First-principles data

## Zn3In2Se6 in R3
phonons at Γ and the response to a field (r2SCAN) results
static dielectric constant used in AMSET: 10.3
effective energy of the polar optical phonons: 24 meV

## ordered AgGaSe0.5S1.5 in C2
phonons at Γ and the response to a field (r2SCAN) results
static dielectric constant used in AMSET: 9.5
effective energy of the polar optical phonons: 32 meV

## ordered ZnTe0.25S0.75 in Pmn21
phonons at Γ and the response to a field (r2SCAN+rVV10) results
static dielectric constant used in AMSET: 9.1
effective energy of the polar optical phonons: 38 meV

## Bi2Si3O9 in P63/m
phonons at Γ and the response to a field (r2SCAN) results
static dielectric constant used in AMSET: 9.8
effective energy of the polar optical phonons: 54 meV

## PbIn2S4 in Pnma
phonons at Γ and the response to a field (r2SCAN+rVV10) results
static dielectric constant used in AMSET: 57.0
effective energy of the polar optical phonons: 25 meV

## BiGa2S4 in P4/nnc, temperature: 600, bands: hse06, carriers: electrons, doping: 19
phonons at Γ and the response to a field (r2SCAN+rVV10) results
static dielectric constant used in AMSET: 14.3
effective energy of the polar optical phonons: 29 meV

## HfW2O8 in P213
phonons at Γ and the response to a field (r2SCAN) results
static dielectric constant used in AMSET: 10.3
effective energy of the polar optical phonons: 46 meV

## ilmenite-type CuVO3 in R-3
phonons at Γ and the response to a field (r2SCAN+U) results
static dielectric constant used in AMSET: 30.0
effective energy of the polar optical phonons: 50 meV

## K2ThS3 in C2/m
phonons at Γ and the response to a field (r2SCAN+rVV10) results
static dielectric constant used in AMSET: 9.9
effective energy of the polar optical phonons: 34 meV

## Mg3TeSe2 in Cc
phonons at Γ and the response to a field (r2SCAN+rVV10) results
static dielectric constant used in AMSET: 6.9
effective energy of the polar optical phonons: 40 meV

## Ag2GeSe2S in Cmc21
phonons at Γ and the response to a field (r2SCAN+rVV10) results
static dielectric constant used in AMSET: 11.8
effective energy of the polar optical phonons: 21 meV

## ordered Mg0.2Zn0.8Te in P3m1
phonons at Γ and the response to a field (r2SCAN+rVV10) results
static dielectric constant used in AMSET: 9.5
effective energy of the polar optical phonons: 27 meV